First-principles data

PbSnPo2(11-20) in R-3m, rhombohedral, 6.9 Å thick
functional: DFT-PBEsol
theoretical bandgap: 0.0 eV

Mg2InN(11-20) in R-3m, rhombohedral, 6.4 Å thick
functional: DFT (r2SCAN)
workfunction: 3.6 eV

Au2Cu4Sn3Bi3 in P3m1, neutral B interstitial, 36-atom cell, from the pure elements
functional: hybrid DFT (HSE06)
remark: doubtful: it includes the strain energy of another functional's geometry
defect formation enthalpy ΔHf: 2.5 eV

In2Ga13Al9N15P9 in P31m, close pair
functional: DFT (r2SCAN)
density of states within about 0.4 eV of the Fermi energy: 0.067 states/eV per atom

NbRu2Fe in P4/mmm, (110) surface, 8.8 Å film
functional: DFT (r2SCAN)
surface formation energy: 2.5 J/m^2

Nb3Se2 in I4/mmm, tetragonal, atomically thin sheet, 2L
functional: rVV10
density of states within about 0.2 eV of the Fermi energy: 0.417 states/eV per atom

TaNbSn in I4mm, tetragonal, Nb_Ta (q = 0), 27-atom host supercell, chemical potentials taken from the elemental phases
functional: hybrid DFT (HSE06)
remark: doubtful: it includes the strain energy of another functional's geometry
defect formation enthalpy ΔHf: -0.2 eV

Ti3W(001) in Cmcm, orthorhombic, 8.8 Å thick
functional: r²SCAN+SOC
workfunction: 4.3 eV

Nb6SnS8 in P-3, trigonal, I_S (6-fold site), substituted fraction x = 1/16
functional: vdW-DF3-opt2
remark: doubtful: it includes the strain energy of another functional's geometry
ΔE_sub: 3.5 eV

LaCo4B in P6/mmm, Y substituting for La (18-fold site), 1 in 6
functional: DFT (r2SCAN)
density of states within about 0.4 eV of the Fermi energy: 0.787 states/eV per atom
DOS spin polarization near EF: -54.59 %
M_tot per cell: 24.74 Bohr magnetons
maximum local spin moment: 1.920 Bohr magnetons

V12Al3Ge in Pmmm, orthorhombic
functional: optB88-vdW
density of states within about 0.4 eV of the Fermi energy: 1.378 states/eV per atom

LaAuSTe in Pbcm, orthorhombic, I_S, substituted fraction x = 1/8
functional: TM
remark: doubtful: it includes the strain energy of another functional's geometry
ΔE_sub: 1.4 eV